Computed values

1. CdCr2Te4 in Fd-3m: DFT (r2SCAN) density of states within about 0.4 eV of the Fermi energy 0.098 states/eV per atom, spin polarisation near the Fermi level 69.25 %, maximum spin magnetic moment on a single atom 3.092 μB
2. Na2NiTiO4 in P2/m, +1.5% (100) biaxial strain: hybrid DFT (HSE06) maximum spin magnetic moment on a single atom 1.696 μB
3. Mg4Te3Se in P-43m: DFT (PBEsol) mass density 3.690 g/cm³, nearest-neighbor distance averaged over all atoms 2.673 Å, unit cell dimension a 6.313 Å, mean bond length between the Mg site and its 4 nearest neighbours 2.735 Å
4. GeSiO4 in I-4, +0.75% (110) biaxial strain: HSE06@PBE theoretical Eg 6.32 eV
5. Ta3MoVC5 in R3m: PET-OMAD-S (machine-learned potential) volume per atom 10.4 Å³ per atom
6. Li2IrFeO4 in R-3m, under 3 GPa: DFT (PBE) (remark: doubtful: the run may have ended in a false, metastable or unconverged electronic or spin state) volume per atom 9.2 Å³ per atom
7. BeBr2 in Ibam: PBE+D3 (remark: doubtful: the result may have an error that comes from the set-up or the analysis) electron effective mass 0.42 mₑ
8. Mn2S3 in R-3c: DFT (PBEsol) (remark: not the ground state) magnetization M 0.80 μB per atom
9. SiGe in P2/c: optB88-vdW theoretical Eg 0.00 eV; vs lab value: Si0.5Ge0.5 (alloy, amorphous): optical gap = 1.43 eV (film, hydrogenated a-Si,Ge:H, about 50 at.% Ge, magnetron sputtered, Tauc plot)
10. In3P2As in C222: PBEsol+D3 volume per atom 26.3 Å³ per atom
11. Pt2Ge in P6_3/mmc: SCAN volume per atom 15.4 Å³ per atom
12. In2SeS in P-6m2: GW (G0W0 from PBE) theoretical Eg^dir 1.144 eV
13. Y3ScP4 in Pm-3m: DFT (r2SCAN) volume per atom 22.0 Å³ per atom
14. Ba2RuSnO6 in Fm-3m: SevenNet-0 (machine-learned potential) volume per atom 14.2 Å³ per atom
15. HfSn3S2Se6 in P3m1: PBE+D3(BJ) (remark: doubtful) mh* (harmonic average over directions) 1.049 mₑ
16. Ta2ReMoP4 in Pmm2: DFT (PBEsol) volume per atom 14.7 Å³ per atom
17. HfMo2N3 in P-6m2, +2.4% (0001) biaxial strain: DFT (r2SCAN) unit cell dimension a 3.003 Å, c 16.84 Å, mass density 10.41 g/cm³, nearest-neighbor distance averaged over all atoms 2.217 Å, shortest N nearest-neighbour distance 2.205 Å, d_max from N to its first coordination shell 2.267 Å
18. SnSiMoO6 in R3: MS2 magnetization M 0.22 μB per atom
19. VO2 in I4/m, under 10 GPa: DFT-LDA maximum spin magnetic moment on a single atom 1.090 μB
20. LaBi2FeO6 in R3: LDA+U maximum spin magnetic moment on a single atom 4.137 μB
21. Zn2SeTe in P3m1: DFT (PBE) minimum optical phonon frequency ω_min at the Γ point (imaginary modes negative) 44.87 cm-1
22. rutile HfO2: GW (G0W0 from PBE) theoretical Eg^dir 5.438 eV; vs lab value: HfO2 (phase not stated): smallest direct gap = 5.9 eV
23. HfSiCSn in P3m1: PET-OMat-S (machine-learned potential) (remark: doubtful: the cell's symmetry or starting geometry may have kept it from a lower structure) volume per atom 18.9 Å³ per atom
24. Ni7Ru in Im-3m, at the lattice parameters of Fe7Ru: DFT (PBE) magnetization M 0.62 μB per atom
25. MgCd2ZnO4 in P3m1: HSE06@PBE theoretical Eg 1.82 eV
26. Cu2AsCl in P3m1: DFT (PBE) (remark: doubtful) c 7.236 Å
27. In10GaPb in C2: DFT (r2SCAN) density of states within about 0.4 eV of the Fermi energy 0.448 states/eV per atom
28. CoIrNi2Si8 in R-3m, -2% axial strain in the [0001] direction: DFT (r2SCAN) (remark: doubtful: it includes the strain energy of another functional's geometry) ΔE vs. the undeformed cell 5.246 meV per atom
29. SiC in C2: DFT (r2SCAN) density of states within about 0.4 eV of the Fermi energy 0.135 states/eV per atom
30. Au4Al5Ga3 in P-42m, P-42m order with 58% unlike pairs: MACE-MPA-0 (machine-learned potential) formation energy per atom -0.35 eV/atom
31. MoTiSe4, freestanding sheet, at the lattice parameters of HfTiSe4: AM05 magnetization M 0.04 μB per atom
32. BaSnTi2O6 in P4/mmm: DFT-LDA theoretical Eg 1.42 eV